the study of a defect (r2SCAN, against HSE06's band edges) predicts that Al replacing Si (AlSi) in monoclinic Cu₂SiS₃ has a defect's formation energy in mid-gap, under the growth that favours it of -0.02 eV.
r2SCAN gives tetragonal SrCdO₂ [P4/mmm] a calculated band gap of 0.57 eV.
r2SCAN gives a neutral Se vacancy (VSe) in monoclinic Zn₃Se₂S [Cc] (in the selenium-rich limit) a formation energy of 3.85 eV.
r2SCAN+U gives orthorhombic TaVO₅ [Pnma] a shear modulus of 47 GPa and a Young's modulus of 126 GPa.
r2SCAN predicts that a F interstitial (Fᵢ) in rhombohedral CaGdO₂ [R-3m] has a binding energy of one added F atom of 4.12 eV, a volume that one added F atom takes up of 15.8 Å³ and a change of the cell's net moment with one F atom added of 1 μB.
r2SCAN gives orthorhombic KV₈O₁₄ [Pmc2₁] (remark: the magnetic order is undecided) a net magnetic moment of 0.00 μB per atom.
r2SCAN+rVV10 predicts that trigonal LiSnSbSe₃ [P3m1] has a formation energy of -0.61 eV per atom.
r2SCAN gives monoclinic NbW₄(310) surface [C2/m] a work function of 4.49 eV.